Simulation summary

At the DFT (r2SCAN) level, Zr-site Pd in zircon-type ZrSiO4 shows a Bader charge of the Pd atom (defect charge 0) of 1.61 e, a Bader charge of the Pd atom (defect charge -1) of 1.44 e, a Bader charge of the Pd atom (defect charge -2) of 1.22 e and a Bader charge of the Pd atom (defect charge -3) of 0.73 e.
At the r2SCAN ΔSCF on r2SCAN+rVV10 geometries level, a Sn atom (in C6H18N3Sn; bonded to 3 N, and to Si of the surface) of the adsorbed product of the step Si-H* + Sn(NMe2)4 → Si-Sn(NMe2)3* + HNMe2 on Si0.5Ge0.5(100)-(2×1), with one H on each dimer atom (coverage 0.82 per nm²) (remark: not checked against measurements; one random arrangement of the alloy; the product may have lower forms) shows a core-level Sn 3d5/2 binding-energy shift (relative to Sn bonded to 4 N in gaseous Sn(NMe2)4) of -1.32 eV, an initial-state part of the Sn 3d5/2 shift (relative to Sn bonded to 4 N in gaseous Sn(NMe2)4) of 0.29 eV and a final-state (screening) part of the Sn 3d5/2 shift (relative to Sn bonded to 4 N in gaseous Sn(NMe2)4) of -1.61 eV.
At the DD-RSH-CAM level, K at an interstitial site in wurtzite cadmium selenide shows a distance from the K atom to its nearest neighbour, Se (charge +1) of 2.95 Å.
At the optB88-vdW//rev-vdW-DF2 level, Cu(acac) adsorbed on Al/Cu-terminated θ-CuAl2(101) (acac: acetylacetonate) (remark: the same calculation in rev-vdW-DF2 missed its lab check; some starts fell apart, so it may be short-lived) shows a formation energy (against Cu(s), CH4(g), H2O(g) and H2(g)) of 3.31 eV.
According to r2SCAN+rVV10, a free-standing (111) film of 5 cation layers cut from non-polar orthorhombic (Pbcn) ZrO2 (indexed on a 5.0 × 5.6 × 5.2 Å cell, with 1 HF taken up on each face per 48 Å² cell) (remark: not checked against measurements; the Pbcn crystal isn't quite a minimum; it may have no barrier to the lower form; sensitive to the arrangement of H; only metastable) has a mean cation Bader charge in cation layer 1 (counted from the face with the higher vacuum level) of 2.67 e, a mean cation Bader charge in cation layer 2 (counted from the face with the higher vacuum level) of 2.68 e, a mean cation Bader charge in cation layer 3 (counted from the face with the higher vacuum level) of 2.68 e, a mean cation Bader charge in cation layer 4 (counted from the face with the higher vacuum level) of 2.68 e and a mean cation Bader charge in cation layer 5 (counted from the face with the higher vacuum level) of 2.67 e.
At the transition-state theory on RPBE with r2SCAN+rVV10's prefactor level, one adsorbed cobalt atom at a step with a triangular microfacet (B type) on the (111) surface of gold (remark: the same calculation in r2SCAN+rVV10 missed its lab check on barriers; only a scale, as the barrier is under 3 kT) shows a rate per path of hopping on the terrace (250 °C) of 1.7e+11 s⁻¹ and a rate per path of hopping on the terrace (400 °C) of 2.9e+11 s⁻¹.
At the one-shot HSE06 on r2SCAN+rVV10 orbitals and geometries level, a free-standing (010) film of 2 cation layers cut from polar orthorhombic (Pca21) HfO2 (polar axis c, with 2 × (O replaced by 2 F) on each face per 26 Å² cell) (remark: not checked against measurements; it may have no barrier to the lower form; only metastable; the k-mesh can miss a band edge) shows an electron affinity (from the bulk band edge, mean of both faces) of 4.51 eV.
At the r2SCAN+rVV10 level, Pca2₁ HfO2 with 3.12% Be on cation sites, compensated by vacancies on 1.56% of O sites ((111) film at 0% biaxial strain, one quasi-random Hf31BeO63 cell, uniform polarization reversal with the polar and spacer layers swapping roles) (remark: not checked against measurements; another path to the same state is lower) shows a switching barrier of 93.7 meV per formula unit.